{"compound": "V_O near the interface of amorphous HfO2 deposited on monolayer MoS2", "system": "6.1 Å into the amorphous HfO2 from interface 1, total charge +1, reaction: H in the O vacancy → the vacancy + H on a nearby anion", "method": "HISS", "remark": "one path at one site in one model; not checked against measurements", "activation energy of the forward reaction [eV]": 3.03, "reverse reaction barrier [eV]": 0.36, "reaction energy [eV]": 2.67}
{"compound": "three-coordinated Si defect (2 × N, 1 × O neighbors) near the interface of Si(001) with Si2N2O", "system": "3.5 Å into the amorphous Si2N2O from interface 1, total charge 0, reaction: Si-H + H2O → Si-OH + H2", "method": "HISS", "remark": "one path at one site in one model; not checked against measurements", "activation energy of the forward reaction [eV]": 1.87, "reverse reaction barrier [eV]": 2.00, "reaction energy [eV]": -0.13}
{"compound": "Ga dangling bond backed by two As atoms and one O atom near the Al2O3 interface with the cation-terminated (001) face of In0.5Ga0.5As", "system": "0.5 Å into the In0.5Ga0.5As from interface 2, the lower cation-terminated (001) face of In0.5Ga0.5As against Al2O3, total charge 0, reaction: Ga• + HCl → Ga-Cl + H", "method": "DFT (r2SCAN)", "remark": "one path at one site in one model; the dangling bond's spin starts on another atom; the released atom ends up bonded, not free; not checked against measurements", "activation energy of the forward reaction [eV]": 0.06}
{"compound": "vacant O site near the boundary between non-crystalline SiO2 and non-crystalline InGaZnO4", "system": "6.4 Å into the amorphous InGaZnO4 from interface 1, total charge +2, reaction: H in the O vacancy + H on a nearby anion → the vacancy + H2", "method": "hybrid DFT (HSE06)", "remark": "one path at one site in one model; the reactants have a lower arrangement; not checked against measurements", "activation energy of the forward reaction [eV]": 1.01, "reaction energy [eV]": 0.60}
{"compound": "regular In-O bonding site near the all-amorphous interface of Al2O3 on InGaZn4O7", "system": "2.0 Å into the amorphous InGaZn4O7 from interface 2, total charge 0, reaction: In-O + H2 → In-H + H-O", "method": "r2SCAN+rVV10", "remark": "one path at one site in one model; not checked against measurements", "activation energy of the forward reaction [eV]": 0.81, "reverse reaction barrier [eV]": 0.48, "reaction energy [eV]": 0.33}
{"compound": "a Si dangling bond (backed by two Si and one Ge) near the interface of HfO2/SiO2 on Si0.5Ge0.5(001) strained to Si", "system": "0.5 Å into the Si0.5Ge0.5 from interface 1, the upper (001) face of Si0.5Ge0.5 against SiO2, total charge 0, reaction: Si• + H2 → Si-H + H", "method": "r2SCAN+rVV10", "remark": "one path at one site in one model; the bonds that change differ from those named; the released atom ends up bonded, not free; the same calculation in HSE06 missed its lab check", "activation energy of the forward reaction [eV]": 1.45, "reverse reaction barrier [eV]": 1.24, "reaction energy [eV]": 0.21}
{"compound": "a regular O atom near the interface of amorphous HfO2 on amorphous InGaZn4O7", "system": "5.5 Å into the amorphous HfO2 from interface 2, total charge +1, reaction: among the atoms of O-H, a step that breaks O-H, O-Hf, Hf-H and Hf-O and forms Ga-O, O-Hf, O-Hf, Hf-O, Hf-O, Hf-O and O-H", "method": "hybrid DFT (HSE06)", "remark": "one path at one site in one model; a more direct path may be much lower; an end point may not be fully relaxed; not checked against measurements", "activation energy of the forward reaction [eV]": 0.23, "reverse reaction barrier [eV]": 1.58}
{"compound": "N vacancy near the interface of a Si3N4 layer on the polar faces of GaN", "system": "0.8 Å into the GaN from interface 2, the N face, (000-1), of GaN against Si3N4, total charge +1, reaction: the N vacancy + H2 → 2 H on its cations", "method": "HISS", "remark": "one path at one site in one model; the H2 is bound to the site; not checked against measurements", "activation energy of the forward reaction [eV]": 0.06, "reverse reaction barrier [eV]": 1.56, "reaction energy [eV]": -1.50}
{"compound": "a Si dangling bond (backed by two Si and one O) near the interface of HfSiO4 on Si(001)", "system": "0.6 Å into the Si from interface 2, the lower (001) face of Si against HfSiO4, total charge 0, reaction: Si-H → bare Si + H in a nearby bond", "method": "RPBE", "remark": "one path at one site in one model; the same calculation in HSE06 missed its lab check", "activation energy of the forward reaction [eV]": 2.54}
{"compound": "O vacancy near the interface of SiO2 on both polar faces of 4H-SiC", "system": "0.4 Å into the amorphous SiO2 from interface 2, the C face, (000-1), of 4H-SiC against SiO2, total charge 0, reaction: Si-C + H2O → Si-OH + H-C", "method": "DFT (r2SCAN)", "remark": "one path at one site in one model; not checked against measurements", "activation energy of the forward reaction [eV]": 0.22, "reverse reaction barrier [eV]": 3.13, "reaction energy [eV]": -2.92}
{"compound": "regular Si-Si bond near the Si4O5N2/Si(001) interface", "system": "0.1 Å into the amorphous Si4O5N2 from interface 2, total charge +1, reaction: Si-H-Si → Si-Si + H on a nearby anion", "method": "HISS", "remark": "one path at one site in one model; an end point may not be fully relaxed; more than one step, with one saddle converged; the path dips below its start; not checked against measurements", "activation energy of the forward reaction [eV]": 1.24}
{"compound": "Si dangling bond (back-bonded to two Ge and one Si) near the HfO2/SiO2/Si0.75Ge0.25(001) interface with Si0.75Ge0.25 strained to Si", "system": "0.6 Å into the Si0.75Ge0.25 from interface 4, the lower (001) face of Si0.75Ge0.25 against SiO2, total charge 0, reaction: Si• + H2O → Si-OH + H", "method": "RPBE", "remark": "one path at one site in one model; the released atom ends up bonded, not free; may include a change elsewhere in the stack; not checked against measurements", "activation energy of the forward reaction [eV]": 1.18, "reverse reaction barrier [eV]": 1.05, "reaction energy [eV]": 0.13}
{"compound": "O vacancy near the interface between monoclinic HfO2(001) and amorphous SiO2, HfO2 on top", "system": "1.5 Å into the monoclinic HfO2 from interface 1, total charge +2, reaction: H in the O vacancy + H on a nearby anion → the vacancy + H2", "method": "HISS", "remark": "one path at one site in one model; not checked against measurements", "activation energy of the forward reaction [eV]": 1.83, "reverse reaction barrier [eV]": 0.23, "reaction energy [eV]": 1.60}
{"compound": "a Si dangling bond (backed by two O and one Si) near the interface of SiO2 on Si0.75Ge0.25(110) strained to Si", "system": "1.4 Å into the amorphous SiO2 from interface 1, total charge 0, reaction: Si-H → bare Si + H in a nearby bond", "method": "RPBE", "remark": "one path at one site in one model; the bonds that change differ from those named; a lower spin state wasn't relaxed; the same calculation in HSE06 missed its lab check", "activation energy of the forward reaction [eV]": 2.86, "reverse reaction barrier [eV]": 0.54}
{"compound": "Si•(O₂Si) dangling bond near the Si(110)/SiO2 boundary", "system": "1.4 Å into the amorphous SiO2 from interface 1, total charge 0, reaction: Si-H + HF → Si-F + H2", "method": "HISS", "remark": "one path at one site in one model; not checked against measurements", "activation energy of the forward reaction [eV]": 1.66}
{"compound": "vacant O site near the boundary between non-crystalline HfO2 and non-crystalline In2O3", "system": "6.5 Å into the amorphous In2O3 from interface 2, total charge 0, reaction: the O vacancy + H2 → 2 H on its cations", "method": "HISS", "remark": "one path at one site in one model; not checked against measurements", "activation energy of the forward reaction [eV]": 0.50, "reverse reaction barrier [eV]": 1.15, "reaction energy [eV]": -0.65}